* SnPbO2 (Pmn21), 2 + 2 superlattice: LDA electron effective mass 0.36 m₀